First-principles data

Q: What does r²SCAN give for CaYAgAl in F-43m?
A: The mean Bader atomic volume of calcium is 14.2 Å3, the mean Bader atomic volume of yttrium is 18.5 Å3, the mean Bader atomic volume of silver is 31.2 Å3 and the mean Bader atomic volume of aluminum is 34.1 Å3.

Q: What does r²SCAN give for Nb3GaN in Cmcm?
A: The mean Bader atomic volume of niobium is 14.9 Å3, the mean Bader atomic volume of gallium is 17.6 Å3 and the mean Bader atomic volume of nitrogen is 10.2 Å3.

Q: What does r²SCAN give for KAc2CuO5 in P4/mbm?
A: The mean Bader atomic volume of potassium is 19.2 Å3, the mean Bader atomic volume of copper is 12.1 Å3, the mean Bader atomic volume of actinium is 20.7 Å3 and the mean Bader atomic volume of oxygen is 14.6 Å3.

Task: estimate the r²SCAN result for BaZnGaAl2 in I4mm.
Answer: mean Bader atomic volume of barium 25.9 Å3, mean Bader atomic volume of zinc 23.4 Å3, mean Bader atomic volume of gallium 27.4 Å3 and mean Bader atomic volume of aluminum 17.2 Å3

Q: What does r2SCAN+rVV10 give for In2Se in I41/amd?
A: The mean Bader atomic volume of indium is 23.3 Å3 and the mean Bader atomic volume of selenium is 27.4 Å3.

Task: estimate the r²SCAN result for La5RuPt2 in C2/m.
Answer: mean Bader atomic volume of lanthanum 31.7 Å3, mean Bader atomic volume of ruthenium 31.8 Å3 and mean Bader atomic volume of platinum 34.9 Å3

Q: What does r²SCAN give for La2Pt4InAl3 in P-4m2?
A: The mean Bader atomic volume of lanthanum is 21.4 Å3, the mean Bader atomic volume of platinum is 29.5 Å3, the mean Bader atomic volume of indium is 18.5 Å3 and the mean Bader atomic volume of aluminum is 7.8 Å3.

Q: What does r²SCAN give for NiInTaSe3 in P21/m?
A: The mean Bader atomic volume of nickel is 12.5 Å3, the mean Bader atomic volume of indium is 28.7 Å3, the mean Bader atomic volume of tantalum is 13.4 Å3 and the mean Bader atomic volume of selenium is 27.2 Å3.

Task: estimate the r²SCAN result for YZn10Al2 in Fmmm.
Answer: mean Bader atomic volume of yttrium 16.3 Å3, mean Bader atomic volume of zinc 16.1 Å3 and mean Bader atomic volume of aluminum 12.0 Å3

Q: What does r²SCAN give for CaPd4Zn8 in I4/mmm?
A: The mean Bader atomic volume of calcium is 13.5 Å3, the mean Bader atomic volume of palladium is 18.7 Å3 and the mean Bader atomic volume of zinc is 14.6 Å3.

Task: estimate the r²SCAN result for MgCoZn in Imma.
Answer: mean Bader atomic volume of magnesium 6.1 Å3, mean Bader atomic volume of cobalt 19.3 Å3 and mean Bader atomic volume of zinc 17.9 Å3

Task: estimate the r²SCAN result for TiNb5Sn2 in P-4m2.
Answer: mean Bader atomic volume of titanium 11.9 Å3, mean Bader atomic volume of niobium 18.0 Å3 and mean Bader atomic volume of tin 23.2 Å3

Q: What does r2SCAN+rVV10 give for Ca8AsP3I4 in R-3m?
A: The mean Bader atomic volume of calcium is 14.7 Å3, the mean Bader atomic volume of arsenic is 42.1 Å3, the mean Bader atomic volume of phosphorus is 40.2 Å3 and the mean Bader atomic volume of iodine is 47.9 Å3.

Q: What does r²SCAN give for GdPt2In in P63/mmc?
A: The mean Bader atomic volume of gadolinium is 16.6 Å3, the mean Bader atomic volume of platinum is 23.6 Å3 and the mean Bader atomic volume of indium is 18.1 Å3.

Q: What does r²SCAN give for CuSeO4 in Pnma?
A: The mean Bader atomic volume of copper is 9.3 Å3, the mean Bader atomic volume of selenium is 8.2 Å3 and the mean Bader atomic volume of oxygen is 14.2 Å3.

Q: What does r²SCAN give for Cu7AgAu4 in C2/m?
A: The mean Bader atomic volume of copper is 11.5 Å3, the mean Bader atomic volume of silver is 16.4 Å3 and the mean Bader atomic volume of gold is 19.2 Å3.

Q: What does r²SCAN give for RbBrF2 in P63/mmc?
A: The mean Bader atomic volume of rubidium is 27.6 Å3, the mean Bader atomic volume of bromine is 38.6 Å3 and the mean Bader atomic volume of fluorine is 16.4 Å3.

Q: What does r²SCAN give for PtCu2Zn in P4/mmm?
A: The mean Bader atomic volume of platinum is 18.3 Å3, the mean Bader atomic volume of copper is 11.2 Å3 and the mean Bader atomic volume of zinc is 10.7 Å3.

Q: What does r2SCAN+rVV10 give for Li2PbTcCl8 in P-1?
A: The mean Bader atomic volume of lithium is 3.8 Å3, the mean Bader atomic volume of lead is 24.5 Å3, the mean Bader atomic volume of technetium is 12.4 Å3 and the mean Bader atomic volume of chlorine is 30.7 Å3.

Task: estimate the r²SCAN result for Ba3Zn2(BO3)3F in Pnma.
Answer: mean Bader atomic volume of barium 24.1 Å3, mean Bader atomic volume of zinc 10.3 Å3, mean Bader atomic volume of boron 1.6 Å3, mean Bader atomic volume of oxygen 15.5 Å3 and mean Bader atomic volume of fluorine 14.7 Å3

Task: estimate the r²SCAN result for La12MgNi6 in Im-3.
Answer: mean Bader atomic volume of lanthanum 29.8 Å3, mean Bader atomic volume of magnesium 37.6 Å3 and mean Bader atomic volume of nickel 23.0 Å3

Task: estimate the r²SCAN result for Na2PdCl6 in P21/c.
Answer: mean Bader atomic volume of sodium 9.8 Å3, mean Bader atomic volume of palladium 12.6 Å3 and mean Bader atomic volume of chlorine 29.3 Å3

Q: What does r2SCAN+U give for Rb2PuAs2O6 in P-3m1?
A: The mean Bader atomic volume of rubidium is 25.3 Å3, the mean Bader atomic volume of plutonium is 16.4 Å3, the mean Bader atomic volume of arsenic is 22.1 Å3 and the mean Bader atomic volume of oxygen is 16.3 Å3.

Q: What does r²SCAN give for Sc3Ta2WC6 in C2/m?
A: The mean Bader atomic volume of scandium is 8.9 Å3, the mean Bader atomic volume of tantalum is 10.7 Å3, the mean Bader atomic volume of tungsten is 11.5 Å3 and the mean Bader atomic volume of carbon is 13.0 Å3.